Task: estimate the PET-OMat-S (machine-learned potential) result for AlC2MgV4 (P-6m2).
Answer: elastic modulus C44 78.76 GPa, Poisson's ratio (Voigt–Reuss–Hill average) 0.225, longitudinal wave velocity of the polycrystalline aggregate 7.342 km/s, polycrystalline shear wave velocity 4.373 km/s and Debye characteristic temperature from elastic data 618.2 K

Q: What does DFT-PBEsol give for Si2Ti2W (P4/mbm) (remark: without LO-TO splitting)?
A: The top zone-centre optical mode is 495 cm⁻¹.

Task: estimate the DFT-HSE06 result for a neutral vacant O site (Va_O) (next to 4 In) in AlIn3O6 (P-6m2) (30-atom cell).
Answer: calculated largest E_g near the Fermi energy 2.529 eV and calculated E_LUMO − E_HOMO 2.529 eV

Task: estimate the DFT (LDA) result for a Rb-on-Ba substitution (Rb_Ba) in Ag2AsBaBi (P4/nmm) (1 in 8).
Answer: D(E) averaged from about 0.4 eV below to about 0.4 eV above E_F 0.304 states/eV per atom

Task: estimate the PET-MAD-S 1.6 (machine-learned potential) result for BaCl2H (P2/m).
Answer: Hill-averaged shear modulus G_H 13.01 GPa, Young's modulus (Voigt–Reuss–Hill average) 34.56 GPa, ω_max(Γ) of the simulation cell 4429 cm⁻¹, Poisson's ratio (Voigt–Reuss–Hill average) 0.328, longitudinal wave velocity of the polycrystalline aggregate 3.821 km/s and polycrystalline shear wave velocity 1.934 km/s

Task: estimate the DFT-PBEsol result for the (100) surface of TiPd3 (I4/mmm) (3.9 Å film).
Answer: work function φ 4.83 eV

Q: What does MS2 give for an As-on-Te substitution (As_Te) (next to 1 In and 2 Sb) in a sheet of BiInSb2Te6 (1 in 12)?
A: The largest single-site spin moment (m_max) is 0.123 μB.

Task: estimate the PBEsol+D3 result for a two-dimensional crystal of Bi2Sb4SeTe8 (Cm) (1 layer).
Answer: calculated minimum direct band gap 1.003 eV

Task: estimate the DFT-r2SCAN result for Ge2MoNb2 (P4/mbm).
Answer: density 8.742 g/cm³, nearest-neighbor distance averaged over all atoms 2.596 angstrom, cell length a 6.716 angstrom, c 3.596 angstrom and average distance between Ge and its 9 nearest neighbours 2.652 angstrom

Task: estimate the DFT-r2SCAN result for a Pd-on-Bi substitution (Pd_Bi) in Ba2BiO6Ta (C2/m) (1 in 4).
Answer: cell length a 10.41 angstrom, cell parameter along the b axis 6.012 angstrom, c 6.062 angstrom, ⟨d_NN⟩ (dopant site, 6-fold coordination) 2.186 angstrom and relative change in volume per atom -2.502 %

Task: estimate the DFT-r2SCAN result for a neutral interstitial He atom (He_i) in Mo14TaZr (Cmmm) (32-atom cell, from the pure elements).
Answer: formation energy 4.72 eV

Task: estimate the PBEsol+D3 result for Ga3In3Se5Te (P3m1).
Answer: calculated largest E_g near the Fermi energy 0.316 eV and calculated E_LUMO − E_HOMO 0.316 eV